DFT results

monoclinic Ti2HfSe6 in C2/m by SevenNet-l3i5 (machine-learned potential) → bulk modulus 52 GPa
Pt3Au7 in Amm2 by PET-OMat-S (machine-learned potential) → bulk modulus 161 GPa